monoclinic barium copper indium sulfide Ba₄CuInS₆ [P2₁/c, no. 14] by r2SCAN+rVV10 shifted to the HSE06 gap -> n_b(589 nm) 2.36, refractive index n for 589 nm light polarised at 7° to the c axis 2.36, refractive index nearly perpendicular to (100) at a wavelength of 589 nm 2.41
ScPaSe4 [C2/m] by r2SCAN+rVV10 shifted to the HSE06 gap -> refractive index nearly perpendicular to (100) at a wavelength of 589 nm 2.64, n_b(589 nm) 3.16, refractive index n for 589 nm light polarised at 3° to the c axis 3.27
LiBaNdS3 [Pnma] by r2SCAN+rVV10 shifted to the HSE06 gap -> refractive index n_a at 589 nm 2.38, n_b(589 nm) 2.43, index of refraction along c at a wavelength of 589 nm 2.34
monoclinic C₅H₃BrOS [P2₁/c, no. 14] by r2SCAN+rVV10 shifted to the HSE06 gap -> principal refractive index at 589 nm (28° from a) 1.76, refractive index n for 589 nm light polarised at 28° to the c axis 2.03, n_b(589 nm) 2.18
trigonal Ti₃TeI₄Br₃ [P3m1, no. 156] by r2SCAN+U+rVV10 shifted to the HSE06 gap -> ordinary refractive index at 589 nm 2.83, index of refraction along c at a wavelength of 589 nm 2.57
rhombohedral Na₂BaSr₂Sn₂ intermetallic [R-3m, no. 166] by r2SCAN shifted to the HSE06 gap -> ordinary refractive index at 589 nm 3.05, index of refraction along c at a wavelength of 589 nm 4.12
Sr2TmMoO6 [C2/m] by r2SCAN+U shifted to the HSE06 gap -> n(589 nm) at 29° from the b axis 2.20, refractive index n for 589 nm light polarised at 38° to the c axis 2.20, principal refractive index at 589 nm (62° from a) 2.27
monoclinic calcium bismuth iodide Ca₄BiI₅ [C2/m, no. 12] by r2SCAN+rVV10 shifted to the HSE06 gap -> refractive index n for 589 nm light polarised at 47° to the c axis 2.32, principal refractive index at 589 nm (33° from a) 2.34, n_b(589 nm) 2.49
monoclinic rubidium lithium thorium telluride Rb₂Li₂ThTe₄ [C2/m, no. 12] by r2SCAN+rVV10 shifted to the HSE06 gap -> refractive index n for 589 nm light polarised at 32° to the c axis 2.64, principal refractive index at 589 nm (12° from a) 2.67, n_b(589 nm) 2.77
trigonal BiSbTeO₆ [P-31c, no. 163] by r2SCAN shifted to the HSE06 gap + SOC -> ordinary refractive index at 589 nm 2.76, index of refraction along c at a wavelength of 589 nm 2.87
FrCl5 [C2/m] by r2SCAN+rVV10 shifted to the HSE06 gap -> n_b(589 nm) 1.61, refractive index n for 589 nm light polarised at 15° to the c axis 2.16, principal refractive index at 589 nm (51° from a) 2.59
monoclinic CrCl₃ by r2SCAN+U+rVV10 shifted to the HSE06 gap -> RI (λ = 589 nm, ⊥ ab plane) 1.99, refractive index n_a at 589 nm 2.08, n_b(589 nm) 2.08; vs experiment: refractive index 2 (at 589 nm, only one index listed)